First-principles data

Within DFT (PBEsol), BaCaF₄ (112̄0) in R3̄m, no. 166 (10.3 Å film) is found to have a mean distance to the nearest neighbour of 2.369 Å, a distance between the film's outermost nuclei of 8.447 Å and a shortest distance between two atoms of 2.262 Å.